Calculated properties

| formula | space group | method | result |
|---|---|---|---|
| AlTb$_3$ | Pm-3m, #221 | r2SCAN meta-GGA | site moments without 4f moments (Tb) 0.16 μB |
| MgTe$_8$Ti$_4$ | R-3m, #166 | r2SCAN+rVV10 | field gradient Vzz (Mg) 0.06 ×10²¹ V/m²; field gradient's asymmetry (Mg) 0.00; quadrupole coupling size (Mg) 0.287 MHz; highest NQR line (Mg) 0.086 MHz |
| NbZn4 | Imma | r2SCAN meta-GGA | reflectance (450 nm) 44 %; reflectance (550 nm) 49 %; reflectance (633 nm) 51 %; reflectance (650 nm) 52 % |
| BaZr4(PO4)6 | R-3 | r2SCAN meta-GGA | mean electron mass 9.50 electron masses |